Relaxed structures from a DFT study of these cases:
- the reaction Zr(SCH3)2* + CH3SH(g) → Zr(SCH3)3* + H* (on O) at a top Zr atom (originally bonded to 6 O) on bare monoclinic ZrO2(-111)
- a top Zr atom (originally bonded to 6 O) carrying 2 SCH3 (the surface has 2 H on its O atoms) on bare monoclinic ZrO2(-111)
- a top Zr atom (originally bonded to 6 O) carrying 3 SCH3 (the surface has 3 H on its O atoms) on bare monoclinic ZrO2(-111)

They can include metastable forms and reference structures, such as a clean host or a free molecule. Learned potentials proposed many of the starting structures, and made any amorphous part.

A slab (C3H12O72S3Zr36), relaxed in r2SCAN+rVV10 with the first 36 atoms held:
126
Lattice="11.9703 0 0 -4.9808 11.1149 0 0 0 27.5" pbc="T T F"
O 8.003 3.232 6
O 2.352 6.937 6
O -3.298 10.642 6
O 10.682 0.442 6.446
O 5.031 4.147 6.446
O -0.619 7.852 6.446
O 4.436 0.532 6.537
O -1.214 4.237 6.537
O 5.106 7.942 6.537
O 8.232 0.659 6.926
Zr 9.528 2.347 6.899
O 2.582 4.364 6.926
Zr 3.877 6.052 6.899
O -3.069 8.069 6.926
Zr -1.773 9.757 6.899
O 1.8 2.027 7.142
O 8.12 5.732 7.142
O 2.47 9.437 7.142
Zr 3.832 2.599 7.155
Zr -1.819 6.304 7.155
Zr 4.501 10.009 7.155
Zr 6.307 0.128 7.431
Zr 0.589 0.353 7.428
Zr 0.657 3.833 7.431
Zr 6.909 4.058 7.428
Zr 6.976 7.538 7.431
Zr 1.258 7.763 7.428
O 5.876 2.143 7.948
O 0.226 5.848 7.948
O 6.546 9.553 7.948
O -0.562 2.257 8.149
O 5.758 5.962 8.149
O 0.108 9.667 8.149
O 8.593 3.098 8.498
O 2.943 6.803 8.498
O -2.708 10.508 8.498
O 3.772 2.959 9.138
O -1.884 6.646 9.144
O 4.438 10.356 9.142
O 6.692 0.201 9.508
O 1.04 3.911 9.519
O 7.364 7.628 9.515
O 0.256 0.311 9.728
O 6.559 4.015 9.746
O 0.911 7.714 9.733
Zr 6.205 9.483 10.041
Zr 5.567 2.064 10.06
Zr -0.134 5.776 10.083
O 4.251 0.482 10.197
O 4.925 7.88 10.232
Zr -0.292 2.289 10.284
O -1.384 4.152 10.272
Zr 6.048 6.006 10.287
Zr 0.4 9.701 10.286
Zr 8.602 3.573 10.533
Zr 2.957 7.311 10.502
Zr -2.673 11.017 10.49
O 9.732 1.717 10.573
O 4.091 5.433 10.6
O -1.562 9.149 10.595
Zr 2.809 3.842 10.746
Zr 8.428 0.143 10.794
Zr -2.821 7.538 10.775
O 1.767 1.911 11.099
O 8.105 5.609 11.067
O 2.445 9.292 11.074
O 7.291 1.962 11.291
O 1.65 5.682 11.299
O -3.995 9.404 11.298
O 4.561 2.947 11.666
O -1.085 6.656 11.682
O 5.248 10.367 11.658
O 6.08 6.45 12.342
O 0.406 10.223 12.301
O -0.309 2.469 12.403
O 8.754 3.678 12.626
O 3.279 7.336 12.642
O -2.401 11.097 12.634
O 8.065 0.029 12.873
H 10.845 2.286 12.933
O 2.452 3.742 12.866
O -3.195 7.451 12.876
Zr 1.505 1.748 13.293
Zr 7.843 5.457 13.258
Zr 2.019 5.756 13.376
Zr 2.098 9.266 13.358
Zr -3.619 9.471 13.371
Zr 7.789 2.11 13.547
Zr 4.536 3.292 13.641
O 0.896 7.582 13.56
Zr 5.197 10.665 13.639
O 0.305 0.12 13.836
O 6.49 3.95 13.752
Zr -1.145 7.112 13.766
Zr 5.044 7.276 13.836
O 6.45 8.837 13.845
O 5.768 1.559 13.857
Zr -0.485 10.997 13.905
O 9.75 1.471 14.003
O 0.165 5.223 14.004
O -1.746 9.136 14.23
O 3.903 5.402 14.292
O 3.303 1.744 14.39
O -2.413 5.563 14.427
O 3.975 9.111 14.355
O 1.001 10.069 14.808
O 6.625 6.356 14.947
O 0.519 2.723 14.988
Zr -1.015 4.244 15.347
H 6.375 5.596 15.484
H 0.874 2.435 15.837
S 8.68 2.871 15.947
H 1.584 6.351 16.207
S -0.813 6.704 16.388
H 1.163 8.051 16.57
H 7.988 5.061 16.765
C 0.93 7.01 16.789
H 6.673 3.85 16.871
C 7.743 4.024 17
H 11.05 1.582 17.3
S -0.398 3.933 17.742
H 0.788 1.79 17.791
H 1.097 6.79 17.842
C -0.24 2.123 17.96
H 8.009 3.834 18.038
H -0.496 1.885 18.992

A slab (C3H12O72S3Zr36), relaxed in r2SCAN+rVV10 with the first 36 atoms held:
126
Lattice="11.9703 0 0 -4.9808 11.1149 0 0 0 27.5" pbc="T T F"
O 8.003 3.232 6
O 2.352 6.937 6
O -3.298 10.642 6
O 10.682 0.442 6.446
O 5.031 4.147 6.446
O -0.619 7.852 6.446
O 4.436 0.532 6.537
O -1.214 4.237 6.537
O 5.106 7.942 6.537
O 8.232 0.659 6.926
Zr 9.528 2.347 6.899
O 2.582 4.364 6.926
Zr 3.877 6.052 6.899
O -3.069 8.069 6.926
Zr -1.773 9.757 6.899
O 1.8 2.027 7.142
O 8.12 5.732 7.142
O 2.47 9.437 7.142
Zr 3.832 2.599 7.155
Zr -1.819 6.304 7.155
Zr 4.501 10.009 7.155
Zr 6.307 0.128 7.431
Zr 0.589 0.353 7.428
Zr 0.657 3.833 7.431
Zr 6.909 4.058 7.428
Zr 6.976 7.538 7.431
Zr 1.258 7.763 7.428
O 5.876 2.143 7.948
O 0.226 5.848 7.948
O 6.546 9.553 7.948
O -0.562 2.257 8.149
O 5.758 5.962 8.149
O 0.108 9.667 8.149
O 8.593 3.098 8.498
O 2.943 6.803 8.498
O -2.708 10.508 8.498
O 3.767 2.967 9.143
O -1.886 6.654 9.137
O 4.442 10.333 9.143
O 6.688 0.207 9.509
O 1.041 3.912 9.508
O 7.364 7.613 9.517
O 0.249 0.302 9.729
O 6.573 4.012 9.748
O 0.909 7.718 9.729
Zr 6.214 9.459 10.046
Zr 5.53 2.075 10.051
Zr -0.121 5.782 10.085
O 4.241 0.491 10.199
O 4.927 7.87 10.247
Zr -0.268 2.282 10.262
O -1.386 4.157 10.257
Zr 6.049 5.992 10.293
Zr 0.388 9.701 10.282
Zr 8.627 3.57 10.52
Zr 2.948 7.291 10.516
Zr -2.692 11.046 10.518
O 9.728 1.698 10.563
O 4.101 5.428 10.598
O -1.574 9.17 10.596
Zr 8.447 0.113 10.755
Zr 2.785 3.849 10.775
Zr -2.816 7.55 10.769
O 1.738 1.93 11.108
O 8.152 5.573 11.094
O 2.436 9.287 11.082
O 7.273 1.952 11.3
O 1.653 5.683 11.293
O -4.006 9.397 11.301
O -1.084 6.72 11.645
O 4.56 2.965 11.677
O 5.262 10.331 11.68
O -0.338 2.597 12.337
O 6.152 6.471 12.327
O 0.392 10.229 12.3
O -2.44 11.097 12.645
H -1.147 2.99 12.701
O 8.856 3.572 12.656
O 3.272 7.317 12.654
O 8.142 0.048 12.833
O 2.456 3.781 12.898
O -3.178 7.471 12.893
Zr 7.929 5.419 13.274
Zr 7.652 2.06 13.388
Zr 2.074 9.272 13.361
Zr -3.619 9.511 13.367
Zr 1.388 1.877 13.457
Zr 2.044 5.77 13.478
O 0.917 7.597 13.619
Zr 4.513 3.322 13.657
O 6.573 3.902 13.72
O 0.03 5.283 13.674
Zr -1.155 7.109 13.732
Zr 5.199 10.61 13.67
O 0.218 0.161 13.824
Zr 5.085 7.231 13.803
O 5.746 1.565 13.851
O 6.456 8.881 13.938
Zr -0.547 10.993 13.897
O 4.131 5.396 14.14
O 3.981 9.087 14.323
O -1.781 9.178 14.271
O 3.304 1.754 14.361
O -2.359 5.524 14.434
O 9.326 1.294 14.56
O 1.001 10.118 14.783
O 0.455 2.804 14.928
O 6.74 6.344 14.924
H 9.689 1.828 15.322
Zr -0.554 4.451 15.397
H 7.256 6.966 15.448
S 1.94 4.895 16.063
H 7.864 4.443 16.208
H 2.117 7.351 16.263
S -0.645 6.926 16.415
H 7.456 2.77 16.659
H 8.975 6.351 16.677
H -2.725 8.123 16.65
C 2.497 6.474 16.791
H 3.589 6.464 16.774
S 9.822 3.153 16.927
C 8.068 3.64 16.913
C -2.35 7.162 17.011
H 2.153 6.536 17.821
H 7.783 3.967 17.912
H -2.332 7.179 18.1

A slab (C3H12O72S3Zr36), relaxed in r2SCAN+rVV10 with the first 36 atoms held:
126
Lattice="11.9703 0 0 -4.9808 11.1149 0 0 0 27.5" pbc="T T F"
O 8.003 3.232 6
O 2.352 6.937 6
O -3.298 10.642 6
O 10.682 0.442 6.446
O 5.031 4.147 6.446
O -0.619 7.852 6.446
O 4.436 0.532 6.537
O -1.214 4.237 6.537
O 5.106 7.942 6.537
O 8.232 0.659 6.926
Zr 9.528 2.347 6.899
O 2.582 4.364 6.926
Zr 3.877 6.052 6.899
O -3.069 8.069 6.926
Zr -1.773 9.757 6.899
O 1.8 2.027 7.142
O 8.12 5.732 7.142
O 2.47 9.437 7.142
Zr 3.832 2.599 7.155
Zr -1.819 6.304 7.155
Zr 4.501 10.009 7.155
Zr 6.307 0.128 7.431
Zr 0.589 0.353 7.428
Zr 0.657 3.833 7.431
Zr 6.909 4.058 7.428
Zr 6.976 7.538 7.431
Zr 1.258 7.763 7.428
O 5.876 2.143 7.948
O 0.226 5.848 7.948
O 6.546 9.553 7.948
O -0.562 2.257 8.149
O 5.758 5.962 8.149
O 0.108 9.667 8.149
O 8.593 3.098 8.498
O 2.943 6.803 8.498
O -2.708 10.508 8.498
O 3.773 2.963 9.137
O -1.883 6.648 9.145
O 4.438 10.355 9.143
O 6.694 0.2 9.508
O 1.041 3.914 9.517
O 7.364 7.628 9.517
O 0.256 0.311 9.725
O 6.558 4.015 9.748
O 0.911 7.714 9.735
Zr 6.203 9.484 10.042
Zr 5.568 2.065 10.062
Zr -0.135 5.776 10.083
O 4.252 0.481 10.193
O 4.925 7.879 10.229
Zr -0.291 2.289 10.277
O -1.386 4.154 10.264
Zr 6.046 6.006 10.289
Zr 0.4 9.702 10.285
Zr 8.603 3.568 10.535
Zr 2.957 7.313 10.503
Zr -2.672 11.021 10.488
O 9.734 1.712 10.569
O 4.092 5.434 10.606
O -1.563 9.15 10.597
Zr 2.809 3.842 10.745
Zr 8.43 0.141 10.797
Zr -2.822 7.541 10.775
O 1.769 1.914 11.094
O 8.102 5.605 11.069
O 2.445 9.293 11.075
O 7.292 1.959 11.292
O 1.647 5.684 11.304
O -3.998 9.407 11.297
O 4.549 2.936 11.665
O -1.083 6.656 11.689
O 5.254 10.361 11.668
O 6.074 6.467 12.349
O 0.409 10.221 12.302
O -0.305 2.48 12.382
O 8.788 3.661 12.623
O 3.273 7.343 12.641
O -2.397 11.101 12.628
O 8.073 0.03 12.877
H 10.852 2.335 12.919
O 2.45 3.748 12.87
O -3.195 7.463 12.873
Zr 7.847 5.44 13.246
Zr 1.511 1.762 13.29
Zr 2.025 5.761 13.377
Zr 2.099 9.267 13.361
Zr -3.616 9.484 13.364
Zr 7.799 2.109 13.553
Zr 4.542 3.298 13.64
O 0.897 7.576 13.599
O 6.486 3.955 13.667
Zr 5.202 10.674 13.652
O 0.309 0.137 13.829
Zr -1.151 7.122 13.768
Zr 5.051 7.272 13.85
O 5.778 1.567 13.868
O 6.467 8.859 13.924
Zr -0.48 11.009 13.904
O 0.171 5.216 14.045
O 9.742 1.465 14.053
O -1.75 9.144 14.231
O 3.906 5.419 14.279
O 3.982 9.101 14.35
O 3.315 1.741 14.372
O -2.419 5.573 14.407
O 1.005 10.075 14.808
O 6.674 6.344 14.93
O 0.499 2.714 14.963
Zr -1.019 4.258 15.361
H 7.198 6.895 15.518
H 0.536 2.167 15.76
S 8.604 2.936 15.962
H 6.697 4.398 16.323
S -1.001 6.696 16.412
H 1.409 6.482 16.484
C 7.538 4.061 16.925
H 0.86 8.139 16.858
C 0.666 7.079 17.019
H 8.108 4.935 17.245
S -0.077 3.651 17.601
H 7.184 3.529 17.807
H 0.735 6.83 18.077
H -1.434 5.268 18.793
H 9.835 3.635 18.865
C -1.209 4.208 18.907
H -0.729 4.04 19.869

A slab (C3H12O72S3Zr36), relaxed in r2SCAN+rVV10 with the first 36 atoms held:
126
Lattice="11.9703 0 0 -4.9808 11.1149 0 0 0 27.5" pbc="T T F"
O 8.003 3.232 6
O 2.352 6.937 6
O -3.298 10.642 6
O 10.682 0.442 6.446
O 5.031 4.147 6.446
O -0.619 7.852 6.446
O 4.436 0.532 6.537
O -1.214 4.237 6.537
O 5.106 7.942 6.537
O 8.232 0.659 6.926
Zr 9.528 2.347 6.899
O 2.582 4.364 6.926
Zr 3.877 6.052 6.899
O -3.069 8.069 6.926
Zr -1.773 9.757 6.899
O 1.8 2.027 7.142
O 8.12 5.732 7.142
O 2.47 9.437 7.142
Zr 3.832 2.599 7.155
Zr -1.819 6.304 7.155
Zr 4.501 10.009 7.155
Zr 6.307 0.128 7.431
Zr 0.589 0.353 7.428
Zr 0.657 3.833 7.431
Zr 6.909 4.058 7.428
Zr 6.976 7.538 7.431
Zr 1.258 7.763 7.428
O 5.876 2.143 7.948
O 0.226 5.848 7.948
O 6.546 9.553 7.948
O -0.562 2.257 8.149
O 5.758 5.962 8.149
O 0.108 9.667 8.149
O 8.593 3.098 8.498
O 2.943 6.803 8.498
O -2.708 10.508 8.498
O 3.764 2.962 9.145
O -1.887 6.65 9.139
O 4.441 10.327 9.141
O 6.684 0.203 9.507
O 1.041 3.912 9.51
O 7.365 7.612 9.518
O 0.25 0.3 9.73
O 6.574 4.012 9.747
O 0.91 7.716 9.727
Zr 6.216 9.458 10.048
Zr 5.529 2.073 10.051
Zr -0.122 5.783 10.088
O 4.241 0.492 10.218
Zr -0.271 2.282 10.262
O -1.384 4.155 10.267
Zr 6.053 5.991 10.293
O 4.93 7.871 10.263
Zr 0.388 9.697 10.281
Zr 8.623 3.57 10.518
Zr 2.948 7.287 10.515
Zr -2.694 11.04 10.517
O 9.724 1.701 10.556
O 4.098 5.43 10.591
O -1.576 9.169 10.589
Zr 8.446 0.113 10.752
Zr 2.785 3.852 10.778
Zr -2.814 7.543 10.776
O 1.735 1.93 11.113
O 8.156 5.575 11.098
O 2.437 9.282 11.084
O 7.269 1.946 11.295
O 1.654 5.684 11.3
O -4.002 9.39 11.308
O -1.078 6.723 11.647
O 4.572 2.987 11.676
O 5.262 10.35 11.668
O -0.348 2.567 12.345
O 6.151 6.438 12.327
O 0.39 10.198 12.301
O 8.818 3.567 12.645
O -2.458 11.101 12.648
H -1.152 2.962 12.716
O 3.263 7.313 12.663
O 8.14 0.04 12.828
O 2.455 3.772 12.902
O -3.179 7.455 12.909
Zr 7.932 5.417 13.293
Zr 1.389 1.857 13.448
Zr 7.645 2.052 13.392
Zr 2.074 9.265 13.365
Zr -3.621 9.498 13.378
Zr 2.043 5.764 13.491
Zr 4.509 3.31 13.659
O 0.054 5.276 13.678
O 0.921 7.596 13.7
Zr 5.195 10.604 13.661
O 5.729 1.552 13.791
O 6.591 3.882 13.843
Zr -1.163 7.098 13.751
Zr 5.084 7.232 13.791
O 6.434 8.865 13.837
O 0.22 0.143 13.853
Zr -0.554 10.984 13.884
O 4.128 5.384 14.161
O -1.749 9.189 14.237
O 3.976 9.093 14.334
O 3.301 1.749 14.363
O -2.326 5.459 14.401
O 9.311 1.287 14.558
O 1.006 10.134 14.789
O 0.442 2.779 14.933
O 6.717 6.371 14.923
H 9.617 1.828 15.336
Zr -0.53 4.428 15.404
H 6.489 5.643 15.513
S 1.953 4.853 16.09
H 2.214 7.293 16.304
S -1.139 6.852 16.392
H 0.507 8.627 16.591
H 7.475 3.673 16.652
H 3.692 6.367 16.681
H 8.455 5.161 16.805
C 2.606 6.401 16.793
S 9.829 3.158 16.933
C 8.312 4.145 17.17
C -0.142 8.085 17.276
H -0.844 8.79 17.721
H 2.37 6.453 17.853
H 0.433 7.617 18.071
H 8.087 4.174 18.235

A slab (C3H12O72S3Zr36), relaxed in r2SCAN+rVV10 with the first 36 atoms held:
126
Lattice="11.9703 0 0 -4.9808 11.1149 0 0 0 27.5" pbc="T T F"
O 8.003 3.232 6
O 2.352 6.937 6
O -3.298 10.642 6
O 10.682 0.442 6.446
O 5.031 4.147 6.446
O -0.619 7.852 6.446
O 4.436 0.532 6.537
O -1.214 4.237 6.537
O 5.106 7.942 6.537
O 8.232 0.659 6.926
Zr 9.528 2.347 6.899
O 2.582 4.364 6.926
Zr 3.877 6.052 6.899
O -3.069 8.069 6.926
Zr -1.773 9.757 6.899
O 1.8 2.027 7.142
O 8.12 5.732 7.142
O 2.47 9.437 7.142
Zr 3.832 2.599 7.155
Zr -1.819 6.304 7.155
Zr 4.501 10.009 7.155
Zr 6.307 0.128 7.431
Zr 0.589 0.353 7.428
Zr 0.657 3.833 7.431
Zr 6.909 4.058 7.428
Zr 6.976 7.538 7.431
Zr 1.258 7.763 7.428
O 5.876 2.143 7.948
O 0.226 5.848 7.948
O 6.546 9.553 7.948
O -0.562 2.257 8.149
O 5.758 5.962 8.149
O 0.108 9.667 8.149
O 8.593 3.098 8.498
O 2.943 6.803 8.498
O -2.708 10.508 8.498
O 3.764 2.966 9.131
O -1.882 6.634 9.132
O 4.447 10.384 9.14
O 6.7 0.213 9.51
O 1.041 3.912 9.516
O 7.356 7.625 9.511
O 0.247 0.316 9.715
O 6.558 4.016 9.745
O 0.91 7.712 9.742
Zr 5.556 2.08 10.043
Zr 6.199 9.477 10.041
Zr -0.098 5.768 10.069
O 4.258 0.467 10.179
O 4.911 7.885 10.203
Zr -0.278 2.288 10.276
O -1.376 4.152 10.261
Zr 6.022 6.015 10.323
Zr 0.407 9.708 10.28
Zr 8.618 3.585 10.539
Zr 2.945 7.294 10.519
Zr -2.669 11.01 10.477
O 9.76 1.728 10.622
O 4.085 5.426 10.591
O -1.554 9.134 10.58
Zr -2.847 7.558 10.717
Zr 8.441 0.146 10.782
Zr 2.787 3.864 10.778
O 1.763 1.892 11.071
O 8.086 5.59 11.07
O 2.471 9.306 11.065
O 7.326 1.994 11.276
O 1.636 5.677 11.331
O -4.005 9.418 11.275
O 4.492 2.888 11.624
O -1.122 6.637 11.636
O 5.27 10.38 11.66
O 0.449 10.222 12.291
O 6.056 6.551 12.363
O -0.293 2.562 12.463
O 3.277 7.336 12.621
O -2.365 11.029 12.609
O 8.958 3.71 12.746
H 10.884 2.11 12.835
O -3.209 7.483 12.788
O 8.143 0.073 12.881
O 2.383 3.707 12.891
Zr 7.758 5.518 13.226
Zr 1.606 1.702 13.253
Zr 2.127 9.229 13.331
O 6.518 3.895 13.36
O 0.85 7.578 13.448
Zr -3.632 9.44 13.368
Zr 7.754 2.093 13.49
Zr 4.56 3.246 13.584
Zr 2.029 5.776 13.555
Zr -1.15 7.054 13.606
Zr 5.239 10.681 13.636
O 0.315 0.151 13.766
O 5.821 1.496 13.835
O 6.439 8.879 13.908
Zr -0.459 10.935 13.907
O 0.027 5.245 14.038
O 4.106 5.205 13.985
Zr 4.911 7.238 13.961
O 9.831 1.611 14.132
O -1.745 9.062 14.243
O 3.383 1.634 14.331
O 3.996 9.19 14.325
O -2.475 5.662 14.352
Zr -1.489 3.809 14.582
O 1.039 9.998 14.804
O 6.619 6.307 14.923
O 2.923 6.861 15.218
S 0.789 2.824 15.459
H 6.635 5.708 15.68
H 2.478 7.585 15.675
S 7.939 3.196 15.838
H -0.118 0.724 16.247
H 9.208 1.265 16.561
C 0.5 1.513 16.674
H 0.615 5.645 16.756
H 1.458 1.096 16.984
C 8.4 1.859 16.985
S -1.506 4.464 17.036
H 7.527 1.23 17.156
H -0.014 1.958 17.527
C 0.12 5.1 17.56
H 8.738 2.311 17.915
H 0.782 4.297 17.885
H -0.057 5.775 18.397

A slab (C3H12O72S3Zr36), relaxed in r2SCAN+rVV10 with the first 36 atoms held:
126
Lattice="11.9703 0 0 -4.9808 11.1149 0 0 0 27.5" pbc="T T F"
O 8.003 3.232 6
O 2.352 6.937 6
O -3.298 10.642 6
O 10.682 0.442 6.446
O 5.031 4.147 6.446
O -0.619 7.852 6.446
O 4.436 0.532 6.537
O -1.214 4.237 6.537
O 5.106 7.942 6.537
O 8.232 0.659 6.926
Zr 9.528 2.347 6.899
O 2.582 4.364 6.926
Zr 3.877 6.052 6.899
O -3.069 8.069 6.926
Zr -1.773 9.757 6.899
O 1.8 2.027 7.142
O 8.12 5.732 7.142
O 2.47 9.437 7.142
Zr 3.832 2.599 7.155
Zr -1.819 6.304 7.155
Zr 4.501 10.009 7.155
Zr 6.307 0.128 7.431
Zr 0.589 0.353 7.428
Zr 0.657 3.833 7.431
Zr 6.909 4.058 7.428
Zr 6.976 7.538 7.431
Zr 1.258 7.763 7.428
O 5.876 2.143 7.948
O 0.226 5.848 7.948
O 6.546 9.553 7.948
O -0.562 2.257 8.149
O 5.758 5.962 8.149
O 0.108 9.667 8.149
O 8.593 3.098 8.498
O 2.943 6.803 8.498
O -2.708 10.508 8.498
O 3.764 2.976 9.133
O -1.886 6.628 9.135
O 4.457 10.407 9.136
O 6.698 0.202 9.513
O 1.05 3.913 9.519
O 7.351 7.624 9.503
O 0.263 0.33 9.727
O 6.556 4.012 9.739
O 0.915 7.704 9.756
Zr 6.196 9.481 10.038
Zr 5.551 2.08 10.064
Zr -0.111 5.762 10.059
O 4.258 0.453 10.179
O 4.898 7.901 10.169
Zr -0.268 2.302 10.275
O -1.381 4.159 10.264
Zr 6.037 6 10.285
Zr 0.401 9.7 10.281
Zr 2.959 7.308 10.524
Zr -2.664 11.007 10.473
O 9.773 1.735 10.644
Zr 8.612 3.602 10.563
O 4.086 5.442 10.613
O -1.572 9.127 10.564
Zr -2.863 7.539 10.728
Zr 8.444 0.152 10.769
Zr 2.854 3.838 10.808
O 1.78 1.922 11.116
O 8.069 5.594 11.073
O 2.476 9.314 11.067
O 7.334 1.988 11.266
O 1.611 5.642 11.345
O -4.019 9.407 11.268
O 4.497 2.85 11.626
O -1.12 6.653 11.652
O 5.262 10.367 11.669
O 6.023 6.605 12.282
O 0.415 10.136 12.307
O -0.262 2.595 12.45
O 3.208 7.332 12.645
O -2.384 11.005 12.584
H 10.901 2.173 12.819
O 8.937 3.697 12.77
O -3.241 7.493 12.804
O 8.137 0.076 12.88
O 2.585 3.796 13.029
Zr 1.604 1.698 13.265
O 6.461 3.852 13.303
Zr 7.619 5.55 13.331
Zr 2.126 9.232 13.347
Zr -3.633 9.465 13.348
Zr 7.756 2.096 13.47
Zr 1.842 5.794 13.451
Zr -1.239 7.033 13.629
O 0.806 7.582 13.598
Zr 5.213 10.724 13.639
O 0.311 0.188 13.744
O 5.814 1.409 13.808
Zr 4.611 3.046 13.762
Zr 5.053 7.363 13.902
O 6.443 8.966 13.932
Zr -0.498 10.829 13.938
O -0.065 5.224 13.987
O 9.831 1.623 14.126
O -1.78 9.059 14.269
O 3.979 9.213 14.35
O 3.342 1.474 14.37
O 9.427 5.668 14.389
Zr -1.564 3.794 14.617
O 3.447 6.073 14.779
O 6.433 6.265 14.778
O 1.048 9.998 14.822
H 3.823 5.294 15.305
S 0.763 2.85 15.434
O 4.628 3.975 15.557
S 7.94 3.149 15.839
H 5.469 4.307 15.902
H -0.016 0.713 16.265
H 9.203 1.182 16.501
C 0.558 1.545 16.672
H 0.546 5.673 16.764
C 8.378 1.753 16.925
H 7.504 1.114 17.043
H 1.543 1.196 16.978
S -1.537 4.422 17.066
H 0.026 1.973 17.522
C 0.087 5.091 17.564
H 8.684 2.164 17.885
H 0.778 4.3 17.851
H -0.089 5.741 18.42

A slab (C3H12O72S3Zr36), relaxed in r2SCAN+rVV10 with the first 36 atoms held:
126
Lattice="11.9703 0 0 -4.9808 11.1149 0 0 0 27.5" pbc="T T F"
O 8.003 3.232 6
O 2.352 6.937 6
O -3.298 10.642 6
O 10.682 0.442 6.446
O 5.031 4.147 6.446
O -0.619 7.852 6.446
O 4.436 0.532 6.537
O -1.214 4.237 6.537
O 5.106 7.942 6.537
O 8.232 0.659 6.926
Zr 9.528 2.347 6.899
O 2.582 4.364 6.926
Zr 3.877 6.052 6.899
O -3.069 8.069 6.926
Zr -1.773 9.757 6.899
O 1.8 2.027 7.142
O 8.12 5.732 7.142
O 2.47 9.437 7.142
Zr 3.832 2.599 7.155
Zr -1.819 6.304 7.155
Zr 4.501 10.009 7.155
Zr 6.307 0.128 7.431
Zr 0.589 0.353 7.428
Zr 0.657 3.833 7.431
Zr 6.909 4.058 7.428
Zr 6.976 7.538 7.431
Zr 1.258 7.763 7.428
O 5.876 2.143 7.948
O 0.226 5.848 7.948
O 6.546 9.553 7.948
O -0.562 2.257 8.149
O 5.758 5.962 8.149
O 0.108 9.667 8.149
O 8.593 3.098 8.498
O 2.943 6.803 8.498
O -2.708 10.508 8.498
O 3.764 2.968 9.142
O -1.887 6.653 9.136
O 4.442 10.327 9.143
O 6.688 0.203 9.507
O 1.04 3.912 9.509
O 7.366 7.612 9.519
O 0.251 0.304 9.73
O 6.573 4.013 9.747
O 0.909 7.719 9.726
Zr 5.53 2.073 10.046
Zr 6.216 9.458 10.048
Zr -0.118 5.783 10.086
O 4.239 0.493 10.199
Zr -0.272 2.285 10.266
O -1.386 4.155 10.262
Zr 6.052 5.992 10.299
O 4.933 7.868 10.259
Zr 0.39 9.698 10.28
Zr 8.624 3.569 10.519
Zr 2.95 7.288 10.517
Zr -2.692 11.047 10.514
O 9.726 1.697 10.557
O 4.103 5.429 10.596
O -1.574 9.172 10.6
Zr 8.448 0.11 10.752
Zr 2.781 3.858 10.778
Zr -2.814 7.546 10.771
O 1.734 1.938 11.112
O 8.145 5.574 11.102
O 2.441 9.28 11.083
O 7.272 1.946 11.294
O 1.658 5.692 11.288
O -4.003 9.395 11.305
O -1.09 6.712 11.639
O 4.562 2.971 11.667
O 5.268 10.34 11.676
O 6.133 6.443 12.349
O 0.407 10.235 12.29
O -0.35 2.58 12.354
O 2.528 -0.001 12.64
O 8.852 3.557 12.645
H -1.168 2.971 12.704
O 3.28 7.316 12.669
O 8.147 0.041 12.827
O 2.457 3.788 12.906
O -3.181 7.464 12.902
Zr 7.939 5.408 13.289
Zr 1.396 1.869 13.441
Zr 7.656 2.049 13.384
Zr 2.08 9.269 13.362
Zr -3.617 9.51 13.366
Zr 2.056 5.791 13.502
Zr 4.527 3.316 13.64
O 0.902 7.614 13.628
O 6.584 3.889 13.743
O 0.061 5.28 13.669
Zr -1.165 7.104 13.734
Zr 5.201 10.606 13.668
O 0.223 0.157 13.84
O 5.747 1.56 13.827
Zr 5.095 7.222 13.83
O 6.452 8.873 13.913
Zr -0.544 10.993 13.878
O 4.102 5.368 14.178
O -1.752 9.198 14.221
O 3.986 9.086 14.328
O 3.313 1.752 14.354
O -2.331 5.472 14.404
O 9.32 1.285 14.561
O 1.005 10.129 14.781
O 6.752 6.33 14.928
O 0.539 2.805 14.969
H 9.631 1.819 15.345
Zr -0.496 4.434 15.394
H 7.282 6.841 15.548
H 2.702 3.188 16.194
S 1.785 5.438 16.203
H 7.692 3.985 16.332
S -1.137 6.869 16.375
H 3.951 4.449 16.503
H 0.634 8.516 16.516
C 2.932 4.119 16.71
S 9.901 3.125 16.929
C 8.37 4.086 17.18
C 0.025 7.97 17.235
H 8.614 5.14 17.31
H 2.818 3.972 17.782
H -0.569 8.678 17.812
H 0.658 7.391 17.902
H 7.876 3.712 18.075
